According to HSE06, Li on Zn's site next to N on O's site in InGaZnO4 (P2/m) (Ga and Zn ordered in rows, charge -1, spin 1/2, on the O site with 2 Ga and 2 Zn at a mean 2.03 Å, about Cs symmetry, nucleus: In with 6 O at 2.15 to 2.22 Å, 3.14 Å from the atom with the most spin) (remark: the isotropic part lacks core polarization) has an isotropic ¹¹⁵In hyperfine coupling a of -35.0 MHz and an axial ¹¹⁵In hyperfine coupling b (A∥ = a + 2b) of -0.29 MHz.

According to DD-PBE0 on HSE06 geometries, an indium vacancy defect (Vac_{In}) in bixbyite In₂O₃ (Ia3̄) (charge +1, spin 1, on the In site with 6 O at a mean 2.19 Å, about C1 symmetry, nucleus: In with 6 O at 2.07 to 2.29 Å, 2.29 Å from the atom with the most spin) (remark: a lower, rearranged state exists; the state is in doubt; the isotropic part lacks core polarization) has an isotropic ¹¹⁵In hyperfine coupling a of -36.1 MHz and an axial ¹¹⁵In hyperfine coupling b (A∥ = a + 2b) of -0.54 MHz.